First-principles data

With DFT (PBEsol), we obtain for CdPb2S3 (space group Amm2) a formation energy of -0.46 eV per atom. With HSE06+D3(BJ), we obtain for C2H5Cl (space group P2_1/c) a lowest zone-center optical phonon frequency (negative if imaginary) of 14.81 cm^-1. With SOGGA11, we obtain for Cs2NaTiCl6 (space group Fm-3m) (at 1.5 GPa) (remark: doubtful: the average over energy may be far from the value at the Fermi level itself, and can even change the other way) an average DOS within approximately ±0.2 eV of the Fermi level of 0.823 states/eV per atom. With PBEsol+SOC, we obtain for Pd2Co (space group C2/m) (magnetic ordering: ferromagnetic) a magnetization M of 0.86 Bohr magnetons per atom. Calculations on AgMnSc2C (space group P4/mmm) with SOGGA (remark: not the ground state; doubtful) yield a MAE per atom (> 0 for easy axis) of -0.094 meV/atom. Calculations on InRh2Pu2 (space group P4/mbm) (strained +3% in shear between [110] and [001]) with DFT (PBEsol) yield an average DOS within approximately ±0.2 eV of the Fermi level of 2.704 states/eV per atom, a spin polarisation of the electronic states near the Fermi level of 82.60 %, a largest atomic spin magnetic moment of 4.570 Bohr magnetons, an energy difference ΔE with respect to the unstrained lattice of 1.858 meV/atom and a shear stress τ of 1.004 GPa. Calculations on Zr2HfN2 (space group Immm) with r2SCAN meta-GGA yield an elastic-constant Debye temperature TD of 461.8 K. Calculations on NaBrF2 (space group R-3m) (-1.2% biaxial strain in the (0001) plane) with DD-RSH-CAM yield a calculated minimum direct band gap of 5.967 eV and a 50th-percentile optical transition energy of 14.52 eV. Calculations on Mg4RbPAs2 (space group P4/mmm) with AM05 yield a C13 of 5.92 GPa, a C33 of 38.98 GPa, a C44 of 5.09 GPa, a ν_VRH of 0.260, a speed of sound (longitudinal, polycrystalline) of 3.970 km/s and a speed of sound (shear waves, polycrystal) of 2.263 km/s. With rev-vdW-DF2, we obtain for VW3Se8 (space group P-6m2) (+0.8% equibiaxial strain in (10-10)) an average DOS within approximately ±0.4 eV of the Fermi level of 0.204 states/eV per atom, a spin polarisation of the electronic states near the Fermi level of -12.03 %, a largest atomic spin magnetic moment of 0.843 Bohr magnetons, an energy difference ΔE with respect to the unstrained lattice of 0.835 meV/atom and an average in-plane stress (tensile positive) of 0.867 GPa. Calculations on IrMo3 (space group Pm-3n) with LAK yield an average DOS within approximately ±0.2 eV of the Fermi level of 1.044 states/eV per atom. Calculations on SnCdSSe (space group Pmm2) (pressure: 4 GPa) with r2SCAN+rVV10 yield an average DOS within approximately ±0.2 eV of the Fermi level of 0.205 states/eV per atom. With DFT-LDA, we obtain for AlAgBaF6 (space group P312) (remark: doubtful) a harmonic average of the effective mass of holes over crystal directions of 7.913 m_0. With EV93, we obtain for V2MnBaK2O8 (space group P-3m1) a magnetization M of 0.36 Bohr magnetons per atom. Calculations on AlIrZrCa (space group F-43m) with MACE-MPA-0 (machine-learned potential) yield an incompressibility of 147 GPa. With TPSS, we obtain for Ga8P7Sb (space group I-42m) (+1.6% equibiaxial strain in (001), other strain components zero) a conduction-band effective mass of 0.11 m_0.